the aqueous cleavage of the Si-O bond of SiH(SiH3)2-OH (a cluster model of silicon) by water (helped by H3PO4), 3 further explicit waters, etchant at 1 mol/L, associative path
functional: LC-ωPBE-D3(BJ)/SMD//B3LYP-D4
remark: this method missed its lab check
complexation free energy at 25 °C (reactant complex minus separated reactants): 10.7 kJ mol⁻¹
Gibbs free energy of the first transition state (Si-O bond formation and H transfer) relative to the separated reactants at 25 °C: 57.6 kJ mol⁻¹
G(adduct intermediate) − G(separated reactants) at 25 °C: 57.1 kJ mol⁻¹
relative free energy of the product complex (PC) at 25 °C, with the sum of the isolated reactants set to zero: 18.1 kJ mol⁻¹

the aqueous cleavage of the Si-O bond of SiF3-OSiH3 (a cluster model of SiO2) by acid hydrolysis with H3O⁺, 2 further explicit waters, etchant at 1 mol/L, associative path
functional: PBE0-D3(BJ)/SMD//B3LYP-D4
remark: this method missed its lab check; the change with temperature is unreliable; probably too high, as the hydronium must stay beside the bond
log10 of the Eyring rate constant per bond (s⁻¹) at 80 °C and 1 M etchant: 1.5
log10 of the Eyring rate constant per bond (s⁻¹) at 160 °C and 1 M etchant: 1.9

near-interface V_O in a HfO2/SiO2/Si(001) heterostructure, 0.8 Å into the amorphous SiO2 from interface 3, the second interface of SiO2 with HfO2, at a site bonded to 2 Hf + 1 Si, Fermi level at the VBM of Si, against O2 molecules
functional: HISS
remark: one site in one model; not converged with the cell's size; not checked against measurements
defect formation energy E_f for q = +2: 5.52 eV

the aqueous oxidation of the Si-Si bond of Si(SiH3)F2-SiH3 (a cluster model of silicon) by H2O2, 1 further explicit water, etchant at 1 mol/L, multistep oxidation
functional: LC-ωPBE-D3(BJ)/SMD//B3LYP-D4
remark: this method missed its lab check
complexation free energy at 25 °C (reactant complex minus separated reactants): 25.3 kJ mol⁻¹
ΔG of TS1 for Si-O bond formation at 25 °C with respect to the separate reactants: 79.4 kJ mol⁻¹
ΔG for forming the first intermediate, an adduct, from the separate reactants at 25 °C: 67.1 kJ mol⁻¹
G_rel of the 2nd TS (H transfer, 25 °C, reference: reactants at infinite separation): 103.3 kJ mol⁻¹
relative free energy at 25 °C of the adduct formed as the second intermediate, with the sum of the isolated reactants set to zero: 75.3 kJ mol⁻¹
relative free energy of the product complex (PC) at 25 °C, with the sum of the isolated reactants set to zero: -517.0 kJ mol⁻¹

amorphous In-Zn-O with In:Zn = 1:5, In atom (with a share of the trapped electrons; neighbours O at 2.12, 2.15 and 2.20 Å; nearest metal Zn at 2.73 Å; 4.56 Å from the defect) at interstitial H (charge -1; as a hydroxyl; nearest metals Zn at 2.4 Å, Zn at 2.6 Å, Zn at 2.7 Å, Zn at 2.9 Å and Zn at 3.0 Å)
functional: r²SCAN
remark: a learned potential made the glass; it may ionize in a larger cell; metals trap two of the electrons, and in HSE06 such forms are almost never as stable as charge +1
change in s-orbital occupation in the atomic sphere relative to the same atom in the defect-free structure: 0.17

HfO2(-111) (monoclinic, fluorinated, 18.3 F/nm²), one impact of a neutral 25 eV Ar atom, incident at 55° from the normal, on a line that passes 1.85 Å from F 1.2 Å above the top and 0.91 Å from F 0.9 Å above the top, slab at 0 K
functional: RPBE on r2SCAN geometries
remark: not checked against measurements; one trajectory, not a mean
net energy change of the relaxed slab plus any departed species at rest, relative to the pristine slab and the free projectile: 0.58 eV

LiF(100), ligand transfer F* + SiCl(CH3)3 → Cl* + SiF(CH3)3, which hands Cl to a top Li atom (originally bonded to 5 F), 1.18 nm² cell
functional: rev-vdW-DF2//r2SCAN+rVV10
remark: not checked against measurements
adsorption energy E_ads prior to reaction, with negative values for exothermic adsorption: -0.28 eV
ΔE_rxn (separated reactants → adsorbed products, before desorption): 0.51 eV
ΔE (separated reactants → separated products, most stable surface structure found): 0.01 eV

an O vacancy near the interface of GeO2 on Ge(001) (model 2), 1.5 Å into the Ge from interface 1, total charge 0, reaction: Ge-Ge + H2 → Ge-H + H-Ge
functional: HSE
remark: one path at one site in one model; the products have a lower arrangement; not checked against measurements
reverse barrier: 1.34 eV
energy change of the reaction (products minus reactants): 1.21 eV

Ni(PF3)3* → Ni(PF3)2* + PF3* on Al-terminated Ni2Al3(10-11)
functional: harmonic transition-state theory on optB88-vdW//rev-vdW-DF2
remark: the same calculation in rev-vdW-DF2 missed its lab check on barriers; no saddle was found on the path
log10 of the rate constant of the forward reaction in s⁻¹ at 200 °C: 12.5
log10 of the rate constant of the forward reaction in s⁻¹ at 300 °C: 12.7
log10 of the rate constant of the forward reaction in s⁻¹ at 400 °C: 12.8

O interstitial defect in the vicinity of the monoclinic HfO2(001)/a-SiO2 interface, 5.5 Å into the amorphous SiO2 from interface 1, bonded to 1 O at charge +2, bonded to 2 Si at charge -2, Fermi level at the VBM of monoclinic HfO2, against O2 molecules
functional: HSE
remark: one site in one model; includes a wider rearrangement of the stack; the defect moves or rebonds away from this site; its depth differs with its charge; not checked against measurements
defect formation energy E_f for q = +2: -3.04 eV

H interstitial near the Al2O3/Al0.25Ga0.75N(0001) interface, 5.1 Å into the amorphous Al2O3 from interface 1, the Ga face, (0001), of Al0.25Ga0.75N against Al2O3, bonded to 1 O at charge +1, bonded to 2 Al at charge -1
functional: r²SCAN
remark: one site in one model; shallow levels aren't counted; its depth differs with its charge
q(E_F = E_VBM), Al0.25Ga0.75N: 1 e
charge state with the lowest formation energy for E_F at the CBM of Al0.25Ga0.75N: -1 e

amorphous InGaZnO_x (In/Ga/Zn molar ratio 3/1/1), O atom (bonded to 3 In and 1 Zn; 2.76 Å from the defect) at an O vacancy holding one H (charge +1; as H on metal; the missing O was bonded to 2 In, 1 Ga and 1 Zn; nearest metals Ga at 1.7 Å, In at 2.2 Å, In at 2.3 Å, Zn at 2.7 Å and Ga at 3.2 Å)
functional: LAK on r2SCAN geometries
remark: such values missed their lab check; a learned potential made the glass; includes a lasting rearrangement of the glass
NQCC C_Q for ¹⁷O: -2.47 MHz